DFT results

## otherwise H-covered Si(001)-2×1, band of the Ge-Si stretch of SiH3 bonded to Ge (mixed with the motion of the slab's own bonds; one mode per cell) at the reacting site after the step SiH3Cl(g) → SiH3* + Cl* (at neighbouring atoms of two dimers in one row (bare Ge and bare Ge)), 2.4 nm² cell
rev-vdW-DF2 results
remark: not checked against measurements; the product may have lower forms
infrared intensity (per cell, field normal to the surface): 0.0 km/mol

## α-cristobalite SiO2(101) with 4.9 single silanols per nm², band of the skeletal bend at CH bonded to two C and Hf (the lower in wavenumber of 2 such; 2 modes per cell) at the reacting site before the step O-Hf(C5H5)(NMe2)2* → O-HfH(C5H5)(NMe2)* + MeN=CH2 (earlier: HfCp(NMe2)3 binds at O-H and loses NMe2 as HNMe2), 1.6 nm² cell
r2SCAN+rVV10 results
remark: not checked against measurements
infrared intensity (per cell, field normal to the surface): 1.1 km/mol